We ran r2SCAN, harmonic on half-Heusler VCoSb and found that its lowest optical phonon at Γ (negative if imaginary) by r2SCAN is 216 cm⁻¹, its highest phonon at Γ without the LO shift by r2SCAN is 240 cm⁻¹, its lowest phonon among the waves that double the cell (negative if imaginary) by r2SCAN is 67 cm⁻¹, its most imaginary phonon (negative, or 0 if there is none) by r2SCAN is -85 cm⁻¹ and its top of the phonon spectrum by r2SCAN is 249 cm⁻¹.

We ran r2SCAN on 4H-SiC, doped with 10^18.5 cm⁻³ Al, grown at 1800 °C with anion share 1 and found that its log10 of the holes per cm³ is 17.83, its log10 of the compensating charge per cm³ is 12.07, its log10 of the solubility per cm³ is 20.28 and its supersaturation is -1.34 eV.

When CsYbP (P4/nmm, No. 129) is calculated with HSE06 hybrid DFT, the computed least direct gap is 1.38 eV.

When Sc3Re (Fm-3m) is calculated with GGA-PBE, the volume is 19.6 Å³/atom.

We ran r2SCAN meta-GGA on Cs2Ge2O3 (Pnma, No. 62) and found that its formation energy is -1.59 eV/atom.

We ran r2SCAN+rVV10 on the (001) surface of KMo2As2 (I4/mmm) and found that its surface energy is 0.48 J/m2.

When 850 °C-grown Ge with 10^19.63/cm³ Ga doping is calculated with r2SCAN, the log10 of the holes per cm³ is 19.63, the acceptor level is 0.00847 eV and the supersaturation is -0.819 eV.

We ran r2SCAN meta-GGA on Ba2Rh3In(0001) surface (R-3m, No. 166) and found that its surface energy is 0.93 J/m2.

In experiments on TlGaS2 (C2/c), the density is 5.72 g/cm³ (single crystal, 293 K). We ran optB86b-vdW on thallium gallium disulfide (I4/mcm, No. 140) and found that its density is 5.96 g/cm³ and its energy above competing phases is 28 meV/atom.

We ran r2SCAN+rVV10 on Ac2C2Te (C2/m, No. 12) and found that its density is 7.77 g/cm³, its energy above competing phases is -70 meV/atom, its cohesive energy is 6.06 eV/atom and its states at Fermi level is 0.35 per eV per atom.

We ran r2SCAN+rVV10 on double perovskite LiBa2ReO6 and found that its density is 7.10 g/cm³, its energy above competing phases is -99 meV/atom and its cohesive energy is 5.77 eV/atom.

We ran GGA-PBE on CaAu2 (Imma) and found that its magnetic moment is 0.00 μB/atom.

We ran r2SCAN+rVV10 on KPt3 (Pm-3m, No. 221) (spin-paired calculation) and found that its density is 15.13 g/cm³, its cohesive energy is 4.44 eV/atom and its states at Fermi level is 0.765 per eV per atom.

We ran r2SCAN+rVV10 on Tl2AlTeI3 (P-1, No. 2) and found that its magnetic moment is 0.00 μB/atom.

We ran r2SCAN+rVV10 on Ni3Ag2Ge (P-3, No. 147) and found that its volume is 13.2 Å³/atom.

When calcite-type ScBO3 (R-3c) is calculated with BEEF-vdW, the magnetic moment is 0.00 μB/atom.

When Ba3Mg6Bi5Sb (P31m) is calculated with HSE06 hybrid DFT, the volume is 33.9 Å³/atom.

When Ag3ICl2 (Cmcm, No. 63) is calculated with GGA-PBEsol, the computed band gap is 0.78 eV.

When InPb3(1 1 1) surface (Pm-3m, No. 221) is calculated with r2SCAN+rVV10, the work function is 3.94 eV.

When La3Pt9H (R3m, No. 160) (spin-paired calculation) is calculated with r2SCAN meta-GGA, the volume is 18.2 Å³/atom.

When BaOsO5(1 0 0) surface (P4, No. 75) is calculated with r2SCAN+rVV10 (remark: perhaps lowered by a distortion), the surface energy is 0.23 J/m2.

We ran r2SCAN meta-GGA on LaCuAl3 (I4mm, No. 107) and found that its formation energy is -0.51 eV/atom.

When TlSbO3 (Fd-3m, No. 227) is calculated with HSE06 hybrid DFT, the computed least direct gap is 1.30 eV.

When CsNbF6 (R-3) is calculated with DD-r2SCANH with spin-orbit coupling, the excess of the least direct gap over the band gap by DD-r2SCANH is 0.09 eV.